Calculated properties

crystal; symmetry; case; theory; remark; result
amorphous ternary oxide containing indium and gallium in a mole ratio of 3 to 1; -; "Ga atom (bonded to 4 O; 3.80 Å from the defect) at an O vacancy holding one H (charge +1; as H on metal; the missing O was bonded to 2 In and 2 Ga; nearest metals Ga at 1.9 Å, In at 2.3 Å, Ga at 2.4 Å, In at 2.5 Å and Ga at 3.4 Å)"; LAK on r2SCAN geometries; "such values missed their lab check; a learned potential made the glass; the structure isn't a minimum in HSE06; includes a lasting rearrangement of the glass"; ⁷¹Ga NMR quadrupolar coupling parameter C_Q -11.5 MHz
zirconium-doped wurtzite AlN (6.25% of the cation sites) with 2.08% compensating cation vacancies; -; film orientation (0001), biaxial strain -1%, one Al₄₄Zr₃N₄₈ SQS, switching path: uniform, via layered hexagonal; r2SCAN+rVV10; -; "transition-state volume per cation 18.93 Å3; lattice parameter ratio c/a of the transition-state structure 1.443; computed band gap (at the transition state) 2.84 eV"
(101) face of α-cristobalite (SiO₂) bearing 4.9 single silanols (≡Si–OH) per square nanometre; -; "reaction O-AlBr2* + H2O → O-AlBr(OH)* + HBr (co-reactant's ligand exchange; following O-H* + AlBr3 → O-AlBr2* + HBr; the grafted Al is bonded to one O and one OH of the surface), 1.63 nm² supercell"; HSE06-D3(BJ)//r2SCAN+rVV10 with a ωB97M-V cluster correction; "r2SCAN+rVV10 missed its lab check on barriers; a higher saddle may lie on the way; a lower path may exist; the products lie above the transition state; the saddle covers only part of the step"; "energy barrier relative to the adsorbed reactants 1.20 eV; barrier height measured from the separated reactants 0.16 eV; maximum rise in energy from any state to a later one on the full reaction and desorption profile 1.61 eV"
diamond-cubic Ge; Fd-3m; C on Ge's site next to a vacancy of Ge, at the measured lattice, charge -3, spin 1/2, about Cs symmetry, nucleus: Ge with 1 C at 1.99 Å and 3 Ge at 2.49 to 2.51 Å, 1.99 Å from the atom with the most spin, mean of 3 alike; r2SCAN on HSE06 geometries; the isotropic part lacks core polarization; "a_iso(⁷³Ge) 8.61 MHz; ⁷³Ge axial hyperfine parameter b (defined by A∥ = a + 2b) -0.59 MHz"
rock-salt MgO with 1 Al for Mg and 1 N for O in 16 formula units; -; lowest arrangement found, stress-free, space group I4mm, pseudocubic axes a ≤ b ≤ c; r2SCAN+rVV10; "not checked against measurements; includes local shifts around the defects"; "polar displacement parallel to a averaged over magnesium sites 0.008 Å; average b-axis polar displacement of magnesium atoms 0.000 Å; avg. Mg polar shift ∥ c 0.000 Å; polarization P from ionic displacements and formal charges 0.6 μC/cm²"
wurtzite ZnO; P6₃mc, No. 186; Cu substituting for Zn next to Na substituting for Zn, charge -1, spin 1/2, about Cs symmetry, nucleus: Cu with 4 O at 1.86 to 2.00 Å, part of the defect and with the most spin; HSE; -; "∫(ρ↑ − ρ↓) dV over the atom's Voronoi cell 0.782 electrons; s contribution to the site's PAW-sphere spin magnetisation 0.008 electrons; atomic p spin population ρp (PAW sphere) 0.008 electrons; atomic d spin population ρd (PAW sphere) 0.754 electrons"
an Al vacancy near the interface of Si3N4 on the polar faces of Al0.25Ga0.75N; -; 1.4 Å into the Al0.25Ga0.75N from interface 2, the N face, (000-1), of Al0.25Ga0.75N against Si3N4, at a site bonded to 4 N; r²SCAN; "one site in one model; shallow levels aren't counted; includes a wider rearrangement of the stack"; "stable defect charge at EF − EV = 0, with EV that of Al₀.₂₅Ga₀.₇₅N 3 e; stable defect charge state at EF = EC of Al₀.₂₅Ga₀.₇₅N -3 e"
the aqueous cleavage of the Zr-O bond of Zr(OH)2F-OZr(OH)3 (a cluster model of ZrO2) by HF with H3O⁺; -; 3 further explicit waters, etchant at 1 mol/L, its parts already together, a path on which the metal first binds the new group; ωB97M-V/SMD//B3LYP-D4; "this method missed its lab check; the metal has fewer neighbors than in many solids, so may react far more easily than its film; the metal may hold too few waters; ωB97M-V's barriers on metals are below measured ones; forms with a further bridge, which can be much lower, were left out"; "effective activation Gibbs energy at 25 °C (maximum rise above the lowest preceding minimum, reactants included) 52.6 kJ/mol; per-bond log10 TST rate (rate in s⁻¹) for 1 M preassociated etchant at T = 25 °C 3.6"
BN; F4̄3m, No. 216; vanadium substituting for B; HSE; "a charge may not be stable; this method missed its lab check"; highest thermodynamically stable charge state 2 e
monoclinic HfO2; P21/c; La on Hf's site next to interstitial Li, charge +1, spin 1/2, about C1 symmetry, nucleus: La with 7 O at 2.23 to 2.47 Å, part of the defect, 4.44 Å from the atom with the most spin; r2SCAN on HSE06 geometries; -; ∫(ρ↑ − ρ↓) dV over the atom's Voronoi cell 0.013 electrons
amorphous In-Ga oxide (In:Ga = 1:2); -; "In atom (bonded to 6 O; 3.89 Å from the defect) at an O vacancy (charge 0; the missing O was bonded to 2 In and 1 Ga; nearest metals In at 1.6 Å, Ga at 1.8 Å, In at 2.7 Å, Ga at 3.0 Å and Ga at 3.3 Å)"; r²SCAN; "such values missed their lab check, which had only other elements; a learned potential made the glass"; "quadrupole coupling constant C_Q of ¹¹⁵In -188 MHz; EFG tensor asymmetry 0.44"
beta-Ga2O3; C2/m; C on O's site next to Li on Ga's site, charge +1, spin 1/2, on the Ga site with 6 O at a mean 2.00 Å and the O site with 4 Ga at a mean 2.01 Å, about Cs symmetry, nucleus: O with 1 C at 1.39 Å and 1 Ga at 1.90 Å, 1.39 Å from the atom with the most spin, mean of 2 alike; PBEsol on HSE06 geometries; this charge is never the stable one; "¹⁷O isotropic hyperfine coupling constant -16.9 MHz; ¹⁷O anisotropic hfi parameter (A∥ − a)/2 -15.6 MHz; nuclear quadrupole coupling constant of ¹⁷O -8.13 MHz; ∫(ρ↑ − ρ↓) dV over the atom's Voronoi cell 0.097 electrons"
B-Ta₂O₅; -; Br substituting for O, 4e position, CN = 2 (Ta), average neighbour distance 1.91 Å; r²SCAN; -; "d_min(Br–O), q = +7 1.77 Å; bromine displacement from the lattice site in the +7 charge state 2.10 Å"
La/V co-substituted Pca2₁ HfO₂ (La on 3.12% of cation sites, V on 3.12% of cation sites); -; σ = 0, single SQS configuration, Hf₃₀LaVO₆₄; r2SCAN+rVV10; -; "mean Bader charge on La atoms 2.15 e; mean Bader charge on Hf atoms 2.73 e; mean Bader charge on V atoms 2.36 e; mean Bader charge on O atoms -1.35 e"
α-Ga2O3 (R-3c) with Ta on 6.25% of the Ga sites (2.6×10²¹ cm⁻³); -; periodic array of neutral dopants, at the undoped r2SCAN lattice, no spin-orbit coupling; HSE06 on r2SCAN geometries; "not checked against measurements; dopant states pin the Fermi level, so the carrier count is an estimate"; "magnetic moment per dopant atom 1.93 μ_B; Ta magnetic moment 1.36 μ_B; moment carried by the atoms neighbouring tantalum 0.02 μ_B"
amorphous In-Zn oxide (In:Zn = 2:1); -; "In atom (bonded to 5 O; 3.87 Å from the defect) at an O vacancy (charge +2; the missing O was bonded to 4 In; nearest metals In at 2.1 Å, In at 2.3 Å, In at 2.5 Å, In at 2.6 Å and In at 3.3 Å)"; HSE06 on r2SCAN geometries; "such values missed their lab check, which had only other elements; a learned potential made the glass"; quadrupole coupling constant C_Q of ¹¹⁵In -202 MHz
IrAl; Pm3̄m, No. 221; randomly distributed N interstitials, defect-to-lattice-site ratio 11.8:100, initial position set by a DFT site search, no thermal displacements, directional average; LDA + Kubo-Greenwood on PBEsol geometries; "not checked against measurements; spin-orbit coupling, which is left out, would probably raise it; the interstitials may not be on their most stable site; another site could change it twofold or more; many interstitials left their starting site; not fully relaxed"; "ρ_res 184 μΩ·cm; ρ_res/c (c = defect concentration) 16 μΩ cm per % of sites"
low-density a-InGaZnO₄ (ρ = 5.24 g/cm³); -; "In atom (neighbours O at 2.07, 2.08, 2.09, 2.24 and 2.25 Å; nearest metal Zn at 3.13 Å; 4.28 Å from the defect) at an O vacancy holding one H (charge 0; as H on metal; the missing O was bonded to 2 In and 2 Zn; nearest metals In at 2.0 Å, Zn at 2.2 Å, Zn at 2.2 Å, In at 2.2 Å and Ga at 2.7 Å)"; LAK on r2SCAN geometries; "a learned potential made the glass; it may ionize in a larger cell; this form is never the stable one in HSE06"; "atomic s spin population ρs in the PAW sphere 0.005 electrons; p-electron spin moment of the atom within its PAW sphere 0.004 electrons; nd↑ − nd↓ in the atom's PAW sphere 0.001 electrons"
amorphous In-Ga-Zn oxide (In:Ga:Zn = 10:1:1); -; "O atom (bonded to 3 In and 1 Zn; 2.44 Å from the defect) at an O vacancy (charge +2; the missing O was bonded to 3 In and 1 Zn; nearest metals In at 2.0 Å, Zn at 2.2 Å, In at 2.2 Å, In at 2.9 Å and Zn at 3.1 Å)"; LAK on r2SCAN geometries; "such values missed their lab check; a learned potential made the glass; includes a lasting rearrangement of the glass"; C_Q (e²qQ/h) of ¹⁷O -2.35 MHz
reaction of F⁻ with SiH₃-SiH₃ in water breaking the Si-Si bond (cluster model of Si); -; associative path, 1 extra explicit water, 1 M etchant; PBE0-D3(BJ)/SMD//B3LYP-D4; "this method missed its lab check; with so few waters the separated reactants lie too high, so the etchant seems too reactive"; "free energy of the pre-reaction complex with respect to the isolated reactants at 25 °C 25.7 kJ/mol; G_rel of the 1st intermediate (adduct, T = 25 °C, referenced to separated reactants) 19.3 kJ/mol; Gibbs free energy of the second intermediate (bond cleaved, new group on the central atom) relative to the separated reactants at 25 °C 48.0 kJ/mol; G(Int3) − G(separated reactants) at 25 °C (Int3: bond cleaved, new group on the centre) 47.5 kJ/mol; ΔG(TS4) vs. separated reactants (H transfer, 25 °C) 48.2 kJ/mol; Gibbs free energy of the product complex relative to the separated reactants at 25 °C -45.5 kJ/mol"
interstitial O at the 104° (2 3̄ 5)/(1̄ 0 1̄) asymmetric grain boundary in MnP-type NiSi; -; number 141 of 156 candidate sites, most stable first, ranked by a machine-learned force field, solute areal density 0.79 nm⁻²; r²SCAN; "not checked against measurements; may depend on the cell's size"; solute segregation energy with respect to its preferred site in bulk NiSi (negative = favourable) -0.09 eV
gas-phase abstraction Rh(EtCp)(cod) + H → Rh(cyclo[CH2CH2CHCHCH2CHCHCH])(EtCp) + H2; -; cod: 1,5-cyclooctadiene; PW6B95-D3(BJ)//ωB97X-D3(BJ); the same calculation in ωB97M-V missed its lab check on activation energies; enthalpy barrier at 298 K with respect to the free reactants on the doublet potential energy surface 2.5 kJ/mol
amorphous InGaZnO_x (In/Ga/Zn molar ratio 3/1/1); -; "O atom (bonded to 3 In and 1 Zn; 2.93 Å from the defect) at an O vacancy holding two H (charge 0; as two H on metals; the missing O was bonded to 2 In and 1 Ga; nearest metals In at 1.8 Å, Ga at 2.0 Å, In at 2.9 Å, Zn at 3.1 Å and In at 3.3 Å)"; r²SCAN; "such values missed their lab check; a learned potential made the glass; includes a lasting rearrangement of the glass"; "C_Q (e²qQ/h) of ¹⁷O -3.67 MHz; EFG tensor asymmetry 0.77"
SiO₂ on (112̄0)-oriented SiC (4H polytype); -; "O vacancy (charge +2; 0.6 Å into the amorphous SiO2 from the interface; nearest its centre are Si at 1.9 Å, O at 2.1 Å and Si at 2.2 Å) in a stack"; PBEsol on HSE06 geometries; "atoms' shifts narrowly missed their lab check; one small model of the interface"; "initial-state shift in the 2p binding energy of one silicon atom caused by the defect centered 1.9 Å away 1.62 eV; initial-state shift in the 1s binding energy of one oxygen atom caused by the defect centered 2.1 Å away 2.16 eV; initial-state shift in the 2p binding energy of one silicon atom caused by the defect centered 2.2 Å away 1.90 eV; initial-state shift in the 1s binding energy of one carbon atom caused by the defect centered 2.6 Å away 1.66 eV; initial-state shift in the 1s binding energy of one oxygen atom caused by the defect centered 2.6 Å away 1.82 eV; initial-state shift in the 1s binding energy of one oxygen atom caused by the defect centered 2.8 Å away 1.02 eV"